Q: What does r2SCAN+rVV10 give for one B atom on free-standing pristine monolayer 1H-WS2 (remark: r2SCAN+rVV10 missed the one such barrier measured; bonds of the sheet break open; only between two bound sites, not for getting free)?
A: The ΔE‡ for passage through the sheet (from the landing site) is 0.49 eV.

Q: What does r2SCAN give for F off-centre on a vacant Ru site in Ru (P63/mmc) (96-site supercell)?
A: The intermediate principal value of the double-force tensor is 1.2 eV and the maximum principal value of the elastic dipole P_ij is 1.2 eV.

Task: estimate the r2SCAN result for F-43m GaAs with [Tl_Ga] = 1.4×10²¹ cm⁻³ (6.25% of Ga sites) (periodic array of neutral dopants, at the undoped r2SCAN lattice) (remark: not checked against measurements).
Answer: computed ΔE_g from dopant-induced strain only -0.151 eV

Task: estimate the rev-vdW-DF2//r2SCAN+rVV10 result for the etch step (*N)SiF3 + CH3F(g) → *N(CH3) + SiF4(g) (CH3F breaking the last Si-N back bond; once the site has reacted with 2 HF) on β-Si3N4(0001) with a mixed termination of 6.0 NH and 6.0 F per nm² (1.50 nm² cell) (remark: not checked against measurements).
Answer: reactant adsorption energy (negative if bound) -0.38 eV, ΔE (separated reactants → separated products) -0.79 eV, reaction energy from separated reactants to adsorbed products -1.06 eV and desorption energy of the gas-phase product 0.27 eV